Calculated properties

| Compound | Symmetry | Method | Remark | Result |
|---|---|---|---|---|
| Fe4OTe5 | Pmc21 | r²SCAN | - | largest atomic magnetic moment 3.37 μB; magnetisation μ0M 0.00 T; magnetic energy difference ΔE = E_other − EFM (lowest-energy other order) -390 meV per magnetic atom |
| IrMgO₄ | No. 30 | r²SCAN | - | largest atomic magnetic moment 0.76 μB; magnetisation μ0M 0.00 T; magnetic energy difference ΔE = E_other − EFM (lowest-energy other order) -92 meV per magnetic atom |
| VSr₄O₆ | No. 139 | HSE06 | - | largest atomic magnetic moment 0.75 μB; magnetisation μ0M 0.07 T; magnetic energy difference ΔE = E_other − EFM (lowest-energy other order) 10 meV per magnetic atom |
| RuScFeO₅ | No. 139 | r2SCAN+U | - | largest atomic magnetic moment 3.70 μB; magnetisation μ0M 0.00 T; magnetic energy difference ΔE = E_other − EFM (lowest-energy other order) -147 meV per magnetic atom |
| VO2 | P4/mnc | r2SCAN+U | - | largest atomic magnetic moment 0.74 μB; magnetisation μ0M 0.00 T; magnetic energy difference ΔE = E_other − EFM (lowest-energy other order) -12 meV per magnetic atom |
| FeCoBa₄N₄ | No. 8 | HSE06 | the magnetic order is undecided | largest atomic magnetic moment 2.91 μB; magnetisation μ0M 0.00 T; magnetic energy difference ΔE = E_other − EFM (lowest-energy other order) -276 meV per magnetic atom |
| FeP₃N₆ | No. 96 | r2SCAN+rVV10 | - | largest atomic magnetic moment 3.82 μB; magnetisation μ0M 0.00 T; magnetic energy difference ΔE = E_other − EFM (lowest-energy other order) -26 meV per magnetic atom |
| CoCuBa₂N₂ | No. 14 | r²SCAN | the magnetic order is undecided | largest atomic magnetic moment 1.48 μB; magnetisation μ0M 0.00 T; absolute spin polarisation at the Fermi level 0.00 % |